compound & case & theory & remark & result \\
\hline
gallium zinc oxide (amorphous, 5 Ga per 1 Zn) & O atom (bonded to 2 Ga and 2 Zn; 3.89 Å from the defect) at an O vacancy with one H 2.0 Å away (charge -1; as H on metal; the missing O was bonded to 3 Ga; the metals nearest to the vacant site are Ga at 1.2 Å, Ga at 1.5 Å, Ga at 2.9 Å, Ga at 3.3 Å and Ga at 3.5 Å) & LAK on r2SCAN geometries & such values missed their lab check; a learned potential made the glass; metals trap two of the electrons; includes a lasting rearrangement of the glass & oxygen-17 quadrupolar coupling C_Q 4.34 MHz \\
amorphous In-Ga oxide (In:Ga = 2:1) & O atom (bonded to 3 In and 1 Ga; 3.38 Å from the defect) at an O vacancy holding one H (charge +1; as H on metal; the missing O was bonded to 4 In; nearest metals In at 2.2 Å, In at 2.2 Å, In at 2.4 Å, In at 2.6 Å and In at 3.6 Å) & r2SCAN meta-GGA & such values missed their lab check; a learned potential made the glass & oxygen-17 quadrupolar coupling C_Q -1.64 MHz; asymmetry parameter η of the electric field gradient tensor 0.88 \\
indium zinc oxide (amorphous, 2 In per 1 Zn) & O atom (bonded to 3 In and 2 Zn at 2.11 to 2.39 Å), defect-free, quenched sample 4 & r2SCAN with semicore states & such values missed their lab check; a learned potential made the glass & oxygen-17 quadrupolar coupling C_Q 1.86 MHz \\
amorphous InGaZnO$_4$ generated with a cooling rate of 3 K/ps & O atom (bonded to 2 In and 2 Ga; 3.96 Å from the defect) at an O vacancy holding two H (charge +2; as one H on metal and a hydroxyl; the missing O was bonded to 2 In and 2 Zn; nearest metals In at 2.1 Å, In at 2.1 Å, Zn at 2.2 Å, Zn at 2.5 Å and Ga at 3.4 Å) & HSE06 on r2SCAN geometries & such values missed their lab check; a learned potential made the glass & oxygen-17 quadrupolar coupling C_Q -2.42 MHz \\
indium gallium oxide (amorphous, 1 In per 2 Ga) & O atom (bonded to 3 In and 1 Ga; to 2 In and 1 Ga without the defect; 2.49 Å from the defect) at interstitial H (charge -1; as H on metal; nearest metals Ga at 1.7 Å, In at 2.1 Å, Ga at 2.5 Å, Ga at 3.1 Å and Ga at 3.4 Å) & LAK on r2SCAN geometries & such values missed their lab check; a learned potential made the glass; usually not the lowest form at this charge & oxygen-17 quadrupolar coupling C_Q -0.72 MHz \\
gallium zinc oxide (amorphous, 2 Ga per 1 Zn) & O atom (bonded to 1 Ga and 3 Zn; 3.10 Å from the defect) at an O vacancy holding two H (charge +2; as one H on metal and a hydroxyl; the missing O was bonded to 2 Ga and 1 Zn; nearest metals Ga at 1.8 Å, Ga at 1.9 Å, Zn at 3.2 Å, Ga at 3.4 Å and Ga at 3.5 Å) & r2SCAN meta-GGA & such values missed their lab check; a learned potential made the glass & oxygen-17 quadrupolar coupling C_Q 3.48 MHz; asymmetry parameter η of the electric field gradient tensor 0.70 \\
gallium zinc oxide (amorphous, 1 Ga per 2 Zn) & O atom (bonded to 2 Ga and 1 Zn at 1.85 to 1.95 Å), defect-free, quenched sample 7 & LAK on r2SCAN geometries & such values missed their lab check; a learned potential made the glass & oxygen-17 quadrupolar coupling C_Q 5.56 MHz \\
amorphous In-Ga-Zn oxide (In:Ga:Zn = 2:3:1) & O atom (bonded to 3 In and 1 Ga; 3.60 Å from the defect) at interstitial H (charge +1; as a hydroxyl; nearest metals Ga at 2.5 Å, In at 2.7 Å, In at 2.9 Å, Zn at 3.1 Å and Ga at 3.1 Å) & r2SCAN meta-GGA & such values missed their lab check; a learned potential made the glass & oxygen-17 quadrupolar coupling C_Q -3.40 MHz; asymmetry parameter η of the electric field gradient tensor 0.84 \\